We ran r2SCAN+D4 on BiSbSTe₂ (space group #160) (under biaxial strain of -1% in the (0001) plane) (remark: doubtful) and found that its electron effective mass is 0.20 m_e.